Sb₃AsO₄F₄ (P1)
functional: WC
remark: doubtful: it includes the strain energy of another functional's geometry
enthalpy of mixing ΔH_mix from the P21 end members AsOF and SbOF: 24.02 meV atom⁻¹

SbAsO₂F₂ (P1)
functional: r2SCAN50
remark: doubtful: it includes the strain energy of another functional's geometry
enthalpy of mixing ΔH_mix from the P21 end members AsOF and SbOF: -15.50 meV atom⁻¹